compound  method  remark  result
amorphous Al-La-Ta-O (cation ratio Al:La:Ta = 51:33:16)  r2SCAN+rVV10  a learned potential made the glass; this method failed its lab check; its conductivities tend to be low  Allen-Feldman thermal conductivity at 100 K 0.376 W m⁻¹ K⁻¹; Allen-Feldman thermal conductivity at 150 K 0.530 W m⁻¹ K⁻¹; Allen-Feldman thermal conductivity at 200 K 0.645 W m⁻¹ K⁻¹; Allen-Feldman thermal conductivity at 250 K 0.728 W m⁻¹ K⁻¹; Allen-Feldman thermal conductivity at 400 K 0.867 W m⁻¹ K⁻¹; Allen-Feldman thermal conductivity at 500 K 0.911 W m⁻¹ K⁻¹
amorphous SiC₄.₈₈₂ (ρ = 2.499 g/cm³)  r2SCAN+rVV10  a learned potential made the glass; this method failed its lab check; its conductivities tend to be low  Allen-Feldman thermal conductivity at 600 K 1.79 W m⁻¹ K⁻¹
amorphous Si59C41 at 2.500 g/cm³  r2SCAN+rVV10  a learned potential made the glass; this method failed its lab check; its conductivities tend to be low  Allen-Feldman thermal conductivity at 100 K 0.447 W m⁻¹ K⁻¹; Allen-Feldman thermal conductivity at 150 K 0.679 W m⁻¹ K⁻¹; Allen-Feldman thermal conductivity at 200 K 0.832 W m⁻¹ K⁻¹; Allen-Feldman thermal conductivity at 250 K 0.933 W m⁻¹ K⁻¹; Allen-Feldman thermal conductivity at 400 K 1.08 W m⁻¹ K⁻¹; Allen-Feldman thermal conductivity at 500 K 1.12 W m⁻¹ K⁻¹
amorphous tin-germanium-tellurium-selenium (6 at.% Sn, 21 at.% Ge, 38 at.% Te and 35 at.% Se)  r2SCAN+rVV10  a learned potential made the glass; this method failed its lab check; its conductivities tend to be low  Allen-Feldman thermal conductivity at 600 K 0.128 W m⁻¹ K⁻¹
amorphous silver-tellurium-selenium (15 at.% Ag, 25 at.% Te and 60 at.% Se)  r2SCAN+rVV10  a learned potential made the glass; this method failed its lab check; its conductivities tend to be low  Allen-Feldman thermal conductivity at 100 K 0.152 W m⁻¹ K⁻¹; Allen-Feldman thermal conductivity at 150 K 0.158 W m⁻¹ K⁻¹; Allen-Feldman thermal conductivity at 200 K 0.160 W m⁻¹ K⁻¹; Allen-Feldman thermal conductivity at 250 K 0.162 W m⁻¹ K⁻¹; Allen-Feldman thermal conductivity at 400 K 0.163 W m⁻¹ K⁻¹; Allen-Feldman thermal conductivity at 500 K 0.163 W m⁻¹ K⁻¹
an amorphous solid of 98.0% SnO2, 2.0% Sb2O5 by moles  r2SCAN+rVV10  a learned potential made the glass; this method failed its lab check; its conductivities tend to be low  Allen-Feldman thermal conductivity at 100 K 0.439 W m⁻¹ K⁻¹; Allen-Feldman thermal conductivity at 150 K 0.590 W m⁻¹ K⁻¹; Allen-Feldman thermal conductivity at 200 K 0.696 W m⁻¹ K⁻¹; Allen-Feldman thermal conductivity at 250 K 0.771 W m⁻¹ K⁻¹; Allen-Feldman thermal conductivity at 400 K 0.889 W m⁻¹ K⁻¹; Allen-Feldman thermal conductivity at 500 K 0.925 W m⁻¹ K⁻¹
amorphous germanium-antimony-selenium-sulfur (23 at.% Ge, 11 at.% Sb, 42 at.% Se and 24 at.% S)  r2SCAN+rVV10  a learned potential made the glass; this method failed its lab check; its conductivities tend to be low  Allen-Feldman thermal conductivity at 600 K 0.152 W m⁻¹ K⁻¹
amorphous In85Sn15 oxide  r2SCAN+rVV10  a learned potential made the glass; this method failed its lab check; its conductivities tend to be low  Allen-Feldman thermal conductivity at 600 K 0.911 W m⁻¹ K⁻¹
amorphous gallium-germanium-selenium (5 at.% Ga, 23 at.% Ge and 72 at.% Se)  r2SCAN+rVV10  a learned potential made the glass; this method failed its lab check; its conductivities tend to be low  Allen-Feldman thermal conductivity at 100 K 0.127 W m⁻¹ K⁻¹; Allen-Feldman thermal conductivity at 150 K 0.136 W m⁻¹ K⁻¹; Allen-Feldman thermal conductivity at 200 K 0.140 W m⁻¹ K⁻¹; Allen-Feldman thermal conductivity at 250 K 0.142 W m⁻¹ K⁻¹; Allen-Feldman thermal conductivity at 400 K 0.145 W m⁻¹ K⁻¹; Allen-Feldman thermal conductivity at 500 K 0.145 W m⁻¹ K⁻¹
amorphous germanium-tellurium-selenium (44 at.% Ge, 18 at.% Te and 38 at.% Se)  r2SCAN+rVV10  a learned potential made the glass; this method failed its lab check; its conductivities tend to be low  Allen-Feldman thermal conductivity at 100 K 0.153 W m⁻¹ K⁻¹; Allen-Feldman thermal conductivity at 150 K 0.162 W m⁻¹ K⁻¹; Allen-Feldman thermal conductivity at 200 K 0.166 W m⁻¹ K⁻¹; Allen-Feldman thermal conductivity at 250 K 0.168 W m⁻¹ K⁻¹; Allen-Feldman thermal conductivity at 400 K 0.170 W m⁻¹ K⁻¹; Allen-Feldman thermal conductivity at 500 K 0.170 W m⁻¹ K⁻¹
amorphous In-Sn-Si-O (cation ratio In:Sn:Si = 36:34:30)  r2SCAN+rVV10  a learned potential made the glass; this method failed its lab check; its conductivities tend to be low  Allen-Feldman thermal conductivity at 100 K 0.374 W m⁻¹ K⁻¹; Allen-Feldman thermal conductivity at 150 K 0.485 W m⁻¹ K⁻¹; Allen-Feldman thermal conductivity at 200 K 0.559 W m⁻¹ K⁻¹; Allen-Feldman thermal conductivity at 250 K 0.611 W m⁻¹ K⁻¹; Allen-Feldman thermal conductivity at 400 K 0.693 W m⁻¹ K⁻¹; Allen-Feldman thermal conductivity at 500 K 0.720 W m⁻¹ K⁻¹
amorphous Ge20Si12As5Se63  r2SCAN+rVV10  a learned potential made the glass; this method failed its lab check; its conductivities tend to be low  Allen-Feldman thermal conductivity at 600 K 0.155 W m⁻¹ K⁻¹
amorphous Zn80Mg11Ga9 oxide  r2SCAN+rVV10  a learned potential made the glass; this method failed its lab check; its conductivities tend to be low  Allen-Feldman thermal conductivity at 100 K 0.464 W m⁻¹ K⁻¹; Allen-Feldman thermal conductivity at 150 K 0.592 W m⁻¹ K⁻¹; Allen-Feldman thermal conductivity at 200 K 0.677 W m⁻¹ K⁻¹; Allen-Feldman thermal conductivity at 250 K 0.735 W m⁻¹ K⁻¹; Allen-Feldman thermal conductivity at 400 K 0.821 W m⁻¹ K⁻¹; Allen-Feldman thermal conductivity at 500 K 0.847 W m⁻¹ K⁻¹
amorphous Si-P-Al-O (cation ratio Si:P:Al = 67:23:10)  r2SCAN+rVV10  a learned potential made the glass; the cells have voids; this method failed its lab check; its conductivities tend to be low  Allen-Feldman thermal conductivity at 600 K 1.04 W m⁻¹ K⁻¹
amorphous Zn-In-Si-O (cation ratio Zn:In:Si = 52:29:19)  r2SCAN+rVV10  a learned potential made the glass; this method failed its lab check; its conductivities tend to be low  Allen-Feldman thermal conductivity at 600 K 0.759 W m⁻¹ K⁻¹
amorphous silicon-arsenic-selenium (31 at.% Si, 24 at.% As and 45 at.% Se)  r2SCAN+rVV10  a learned potential made the glass; this method failed its lab check; its conductivities tend to be low  Allen-Feldman thermal conductivity at 600 K 0.175 W m⁻¹ K⁻¹
amorphous Si78La22 oxynitride with 16% N  r2SCAN+rVV10  a learned potential made the glass; this method failed its lab check; its conductivities tend to be low  Allen-Feldman thermal conductivity at 100 K 0.358 W m⁻¹ K⁻¹; Allen-Feldman thermal conductivity at 150 K 0.499 W m⁻¹ K⁻¹; Allen-Feldman thermal conductivity at 200 K 0.600 W m⁻¹ K⁻¹; Allen-Feldman thermal conductivity at 250 K 0.675 W m⁻¹ K⁻¹; Allen-Feldman thermal conductivity at 400 K 0.811 W m⁻¹ K⁻¹; Allen-Feldman thermal conductivity at 500 K 0.860 W m⁻¹ K⁻¹
amorphous B₀.₄₂₁C₀.₅₇₉:H (5 at.% H, ρ = 2.944 g/cm³)  r2SCAN+rVV10  a learned potential made the glass; the glass is under strong stress; this method failed its lab check; its conductivities tend to be low  Allen-Feldman thermal conductivity at 100 K 0.450 W m⁻¹ K⁻¹; Allen-Feldman thermal conductivity at 150 K 0.873 W m⁻¹ K⁻¹; Allen-Feldman thermal conductivity at 200 K 1.30 W m⁻¹ K⁻¹; Allen-Feldman thermal conductivity at 250 K 1.68 W m⁻¹ K⁻¹; Allen-Feldman thermal conductivity at 400 K 2.46 W m⁻¹ K⁻¹; Allen-Feldman thermal conductivity at 500 K 2.76 W m⁻¹ K⁻¹
amorphous Hf-La-Y-Ti-O (cation ratio Hf:La:Y:Ti = 35:25:25:15)  r2SCAN+rVV10  a learned potential made the glass; this method failed its lab check; its conductivities tend to be low  Allen-Feldman thermal conductivity at 600 K 0.935 W m⁻¹ K⁻¹
amorphous La-Si-O (cation ratio La:Si = 61:39)  r2SCAN+rVV10  a learned potential made the glass; this method failed its lab check; its conductivities tend to be low  Allen-Feldman thermal conductivity at 100 K 0.367 W m⁻¹ K⁻¹; Allen-Feldman thermal conductivity at 150 K 0.476 W m⁻¹ K⁻¹; Allen-Feldman thermal conductivity at 200 K 0.549 W m⁻¹ K⁻¹; Allen-Feldman thermal conductivity at 250 K 0.599 W m⁻¹ K⁻¹; Allen-Feldman thermal conductivity at 400 K 0.680 W m⁻¹ K⁻¹; Allen-Feldman thermal conductivity at 500 K 0.707 W m⁻¹ K⁻¹
amorphous Ge28Ga19Se53  r2SCAN+rVV10  a learned potential made the glass; this method failed its lab check; its conductivities tend to be low  Allen-Feldman thermal conductivity at 100 K 0.191 W m⁻¹ K⁻¹; Allen-Feldman thermal conductivity at 150 K 0.208 W m⁻¹ K⁻¹; Allen-Feldman thermal conductivity at 200 K 0.216 W m⁻¹ K⁻¹; Allen-Feldman thermal conductivity at 250 K 0.219 W m⁻¹ K⁻¹; Allen-Feldman thermal conductivity at 400 K 0.224 W m⁻¹ K⁻¹; Allen-Feldman thermal conductivity at 500 K 0.225 W m⁻¹ K⁻¹
amorphous (Al₀.₆₇Sc₀.₃₃)₂O₃  r2SCAN+rVV10  a learned potential made the glass; this method failed its lab check; its conductivities tend to be low  Allen-Feldman thermal conductivity at 100 K 0.555 W m⁻¹ K⁻¹; Allen-Feldman thermal conductivity at 150 K 0.866 W m⁻¹ K⁻¹; Allen-Feldman thermal conductivity at 200 K 1.10 W m⁻¹ K⁻¹; Allen-Feldman thermal conductivity at 250 K 1.27 W m⁻¹ K⁻¹; Allen-Feldman thermal conductivity at 400 K 1.55 W m⁻¹ K⁻¹; Allen-Feldman thermal conductivity at 500 K 1.64 W m⁻¹ K⁻¹
amorphous antimony-tellurium (14 at.% Sb and 86 at.% Te)  r2SCAN+rVV10  a learned potential made the glass; this method failed its lab check; its conductivities tend to be low  Allen-Feldman thermal conductivity at 600 K 0.150 W m⁻¹ K⁻¹
amorphous Zr-Y-Ta-O (cation ratio Zr:Y:Ta = 59:31:10)  r2SCAN+rVV10  a learned potential made the glass; this method failed its lab check; its conductivities tend to be low  Allen-Feldman thermal conductivity at 100 K 0.478 W m⁻¹ K⁻¹; Allen-Feldman thermal conductivity at 150 K 0.673 W m⁻¹ K⁻¹; Allen-Feldman thermal conductivity at 200 K 0.810 W m⁻¹ K⁻¹; Allen-Feldman thermal conductivity at 250 K 0.904 W m⁻¹ K⁻¹; Allen-Feldman thermal conductivity at 400 K 1.05 W m⁻¹ K⁻¹; Allen-Feldman thermal conductivity at 500 K 1.09 W m⁻¹ K⁻¹
non-crystalline AlSiOxNy (Al:Si = 70:30, O:N = 75:25)  r2SCAN+rVV10  a learned potential made the glass; this method failed its lab check; its conductivities tend to be low  Allen-Feldman thermal conductivity at 100 K 0.507 W m⁻¹ K⁻¹; Allen-Feldman thermal conductivity at 150 K 0.802 W m⁻¹ K⁻¹; Allen-Feldman thermal conductivity at 200 K 1.03 W m⁻¹ K⁻¹; Allen-Feldman thermal conductivity at 250 K 1.19 W m⁻¹ K⁻¹; Allen-Feldman thermal conductivity at 400 K 1.48 W m⁻¹ K⁻¹; Allen-Feldman thermal conductivity at 500 K 1.57 W m⁻¹ K⁻¹
amorphous Ta-Ti-La-O (cation ratio Ta:Ti:La = 50:30:20)  r2SCAN+rVV10  a learned potential made the glass; this method failed its lab check; its conductivities tend to be low  Allen-Feldman thermal conductivity at 600 K 0.910 W m⁻¹ K⁻¹
amorphous Al₂₇.₇Ba₁₇.₇O₄₅.₃N₉.₃  r2SCAN+rVV10  a learned potential made the glass; this method failed its lab check; its conductivities tend to be low  Allen-Feldman thermal conductivity at 600 K 0.773 W m⁻¹ K⁻¹
amorphous Sb31As12Se52Te5  r2SCAN+rVV10  a learned potential made the glass; this method failed its lab check; its conductivities tend to be low  Allen-Feldman thermal conductivity at 600 K 0.165 W m⁻¹ K⁻¹
amorphous Si₃₅.₁O₅₄.₅N₁₀.₄  r2SCAN+rVV10  a learned potential made the glass; the cells have voids; this method failed its lab check; its conductivities tend to be low  Allen-Feldman thermal conductivity at 100 K 0.451 W m⁻¹ K⁻¹; Allen-Feldman thermal conductivity at 150 K 0.657 W m⁻¹ K⁻¹; Allen-Feldman thermal conductivity at 200 K 0.804 W m⁻¹ K⁻¹; Allen-Feldman thermal conductivity at 250 K 0.911 W m⁻¹ K⁻¹; Allen-Feldman thermal conductivity at 400 K 1.11 W m⁻¹ K⁻¹; Allen-Feldman thermal conductivity at 500 K 1.18 W m⁻¹ K⁻¹
amorphous germanium-antimony-tellurium-selenium (31 at.% Ge, 37 at.% Sb, 27 at.% Te and 5 at.% Se)  r2SCAN+rVV10  a learned potential made the glass; this method failed its lab check; its conductivities tend to be low  Allen-Feldman thermal conductivity at 100 K 0.149 W m⁻¹ K⁻¹; Allen-Feldman thermal conductivity at 150 K 0.156 W m⁻¹ K⁻¹; Allen-Feldman thermal conductivity at 200 K 0.158 W m⁻¹ K⁻¹; Allen-Feldman thermal conductivity at 250 K 0.159 W m⁻¹ K⁻¹; Allen-Feldman thermal conductivity at 400 K 0.161 W m⁻¹ K⁻¹; Allen-Feldman thermal conductivity at 500 K 0.161 W m⁻¹ K⁻¹
amorphous Hf-Al-O (cation ratio Hf:Al = 53:47)  r2SCAN+rVV10  a learned potential made the glass; this method failed its lab check; its conductivities tend to be low  Allen-Feldman thermal conductivity at 600 K 1.09 W m⁻¹ K⁻¹
amorphous (Si₀.₆₁Zr₀.₂₁Ge₀.₁₈)O₂  r2SCAN+rVV10  a learned potential made the glass; this method failed its lab check; its conductivities tend to be low  Allen-Feldman thermal conductivity at 600 K 0.787 W m⁻¹ K⁻¹